r²SCAN gives WMo(130) surface (Cmmm) a surface energy γ of 3.6 J m⁻².
r²SCAN gives InBO3 (R3) a net magnetization of 0.0 μB/atom.
r²SCAN gives Cu6IrO8 (P-1) a max. atomic moment of 0.59 μ_B, a saturation magnetization of 0.07 T and a Fermi-level spin polarization magnitude of 100 %.
r²SCAN gives SrLa2NiS2 (Cmcm) a modulus of rigidity of 26 GPa and a modulus of elasticity in tension of 68 GPa.
r²SCAN gives Mn8Ir9Au5Al4(001) surface (Amm2) (remark: on the first side of (001), next to Au) a r2SCAN activation energy for dissociation of adsorbed H2O of 1.57 eV, a dissociative adsorption barrier of gas-phase H2O (r2SCAN) of 1.33 eV, a r2SCAN final-state (FS) energy of H2O split into neighbouring adsorbates of 0.90 eV and a r2SCAN transition-state energy for H2O dissociation of 1.33 eV.
r²SCAN predicts that Sr4AgTe5 (I4/m) has a theoretical band-gap energy of 0.0 eV.
r²SCAN gives YScMg14 (Cm) a bulk modulus B of 40 GPa.
r²SCAN gives ScPtIn (P-62m) a density of 10.12 g/cm³, a decomposition energy (negative if stable) of -31 meV atom⁻¹, an E_coh per atom of 5.06 eV/atom and an electronic DOS g(EF) of 0.75 per eV per atom.
PET-MAD corrected by r2SCAN+U, by classical dynamics predicts that La5Bi3O12 (P2_12_12_1) (element: O, temperature: 1200, vacancies: 2) has a log10 of the O tracer diffusion coefficient (or its upper bound) at 1200 K with 2% O vacancies, from MD with a DFT-corrected potential of -5.85 cm²/s, a log₁₀ of the 1200 K O ionic conductivity σ (O vacancy fraction 2%, may be an upper limit) of -0.49 log₁₀ of S/cm and an activation energy for O diffusion with 2% O vacancies from MD with a DFT-corrected potential of 0.77 eV.
r²SCAN predicts that Heusler TiMnCo2(331) surface (Fm-3m) has an electron work function of 4.1 eV.
r²SCAN gives Na6MgCd3Sb2O12 (P2) an E_form of -1.8 eV/atom.
r2SCAN+rVV10 predicts that Sr5Ta4O15 (P-3m1) has a modulus of rigidity of 68 GPa and a modulus of elasticity in tension of 177 GPa.
r2SCAN+rVV10 gives GdIn17Se9S9 (P3m1) (remark: the magnetic order is undecided) a max. atomic moment of 6.96 μ_B, a saturation magnetization of 0.07 T and a min(E_non-FM) − EFM of 0.0 meV per magnetic atom.
r2SCAN+rVV10 gives EuGe15SiTe31 (P1) a bulk modulus B of 18 GPa.
RPBE predicts that NaCaPr6Ni16In16(001) surface (C2/m) (remark: relaxed again to a volume 9% larger than its try's) has a RPBE adsorption energy of C of 2.43 eV, a RPBE adsorption energy of O of -0.55 eV and a carbon adsorption energy minus oxygen adsorption energy calculated with the RPBE functional of 2.98 eV.
r²SCAN gives CaScGaO4(110) surface (Pnma) a surface energy γ of 1.4 J m⁻².
r²SCAN predicts that HfTiSi4(100) surface (Amm2) has a surface energy γ of 1.6 J m⁻².
optB86b-vdW predicts that MoAs2Te2 (P3) has a net magnetization of 0.0 μB/atom.
HSE06 gives Cd(OH)Cl (P6_3mc) a theoretical band-gap energy of 4.1 eV.
r²SCAN predicts that NiPd4Cu (P-3m1) has a density of 10.94 g/cm³, a decomposition energy (negative if stable) of 11 meV atom⁻¹, an E_coh per atom of 4.20 eV/atom and an electronic DOS g(EF) of 0.55 per eV per atom.
r²SCAN predicts that Fe7Pd3 (P4/mmm) has a max. atomic moment of 3.22 μ_B, a saturation magnetization of 1.93 T, a Fermi-level spin polarization magnitude of 69 % and a min(E_non-FM) − EFM of 4 meV per magnetic atom.
the study of adsorption in HSE06+D4 (starting from r2SCAN's structures) gives the (100) surface of Cu2ZnSiSe2S2 (C2) (slab: large) a ΔE_ads(CO) at the HSE06-D4 level of -0.69 eV.
PET-MAD gives Y2CdGa3Ge(0001) surface (P-3m1) an adsorption energy of intact H2O from a machine-learned potential, with geometries optimized by the same potential of -0.48 eV.
the study of adsorption in HSE06 (starting from r2SCAN's structures) predicts that Ag2MnTeO6(0001) surface (P-31c) (slab: large) has an E_ads of CO (HSE06) of -0.73 eV.
r²SCAN predicts that B2 RhBe has a density of 8.80 g/cm³, an E_coh per atom of 5.25 eV/atom and an electronic DOS g(EF) of 0.615 per eV per atom. In experiments on it, the density is 9.036 g/cm³ (X-ray density).
r²SCAN predicts that RuZnGa2 (Fm-3m) has a volume of 14 Å^3/atom.
r2SCAN+rVV10 predicts that K2Sc4S5 (P-3m1) has a net magnetization of 0.0 μB/atom.
r²SCAN gives CoPd4Pt2Cu (P4/mmm) an E_form of -0.1 eV/atom.
r²SCAN predicts that Ni20InSn2B6(111) surface (Fm-3m) (nonmagnetic calculation) has a surface energy γ of 1.9 J m⁻².
r²SCAN gives CoPd(0001) surface (R-3m) a surface energy γ of 1.2 J m⁻².
HSE06 predicts that Ag2In2Te3Se (C2) has a theoretical direct band gap of 0.95 eV.
r²SCAN predicts that the (120) surface of Ba2MoO5 (Pna21) (remark: perhaps lowered by a distortion) has a surface energy γ of 0.6 J m⁻².